Calculated properties

Formula  System  Theory  Remark  Adsorbate binding energy E$_{b}$ (more negative = stronger binding) [eV]
MeSO3H adsorbed on 4H-SiC(0001), with one OH on each top Si atom  molecular adsorption, coverage 1.02 nm⁻²  HSE06-D3//r2SCAN+rVV10  not checked against measurements; an idealized termination  -0.81